DFT results

near-interfacial V_O defect with one S atom added, a-Al<sub>2</sub>O<sub>3</sub> on a-InGaZnO<sub>4</sub>, a-InGaZnO<sub>4</sub> side of interface 1, d = 6.4 Å
functional: r2SCAN
remark: one site in one model; shallow levels aren't counted; its depth differs with its charge
lowest-formation-energy charge state with the Fermi level at the valence band edge of amorphous InGaZnO<sub>4</sub>: 2 e
q at E<sub>F</sub> = E<sub>CBM</sub> of amorphous InGaZnO<sub>4</sub>: 0.00 e

near-interface oxygen vacancy in a-SiO<sub>2</sub>/a-InGaZnO<sub>4</sub>, structural model 2, distance to interface 1 = 5.7 Å, in a-SiO<sub>2</sub>, Si coordination number 2
functional: TASK
remark: one site in one model; shallow levels aren't counted
lowest-formation-energy charge state with the Fermi level at the valence band edge of amorphous InGaZnO<sub>4</sub>: 2 e
q at E<sub>F</sub> = E<sub>CBM</sub> of amorphous InGaZnO<sub>4</sub>: 0.00 e

near-interfacial O_i defect in an a-HfO<sub>2</sub>/a-InGaZnO<sub>4</sub> stack, 3.9 Å from interface 1 in a-HfO<sub>2</sub>, coordinated by 3 Hf and 1 O in the +2 charge state and by 3 Hf in the -2 charge state
functional: HISS
remark: one site in one model; shallow levels aren't counted; includes a wider rearrangement of the stack; the defect moves or rebonds away from this site; its depth differs with its charge
lowest-formation-energy charge state with the Fermi level at the valence band edge of amorphous InGaZnO<sub>4</sub>: 2 e
q at E<sub>F</sub> = E<sub>CBM</sub> of amorphous InGaZnO<sub>4</sub>: -2 e